Within r2SCAN meta-GGA, double perovskite Ba2MgUO6 is found to have an electronic permittivity behind the polarons of 4.07, a static permittivity behind the polarons of 18.3 and a mean energy of the longitudinal polar phonons of 52 meV.

Within r2SCAN meta-GGA, monoclinic Be1 Nb36 O96 Sr5 (space group Pm) is found to have an electronic permittivity behind the polarons of 5.02, a static permittivity behind the polarons of 32.7 and a mean energy of the longitudinal polar phonons of 80 meV.

Ca2Ti3O8 (space group C2/m) was studied in r2SCAN meta-GGA, where its electronic permittivity behind the polarons equals 4.45, its static permittivity behind the polarons equals 44.9 and its mean energy of the longitudinal polar phonons equals 76 meV.

monoclinic O4 Sn1 Zr1 (space group P2/c) was studied in r2SCAN meta-GGA, where its electronic permittivity behind the polarons equals 4.38, its static permittivity behind the polarons equals 18.2 and its mean energy of the longitudinal polar phonons equals 77 meV.

Within r2SCAN meta-GGA, HAsO2 (space group Pna21) is found to have an electronic permittivity behind the polarons of 2.74.

Within perturbation theory for the dielectric response (r2SCAN), chalcopyrite-type CuPN2 is found to have an electronic permittivity behind the polarons of 6.09.

chalcopyrite CuAlS2 (space group I-42d) was studied in r2SCAN meta-GGA, where its electronic permittivity behind the polarons equals 6.00, its static permittivity behind the polarons equals 7.9 and its mean energy of the longitudinal polar phonons equals 54 meV.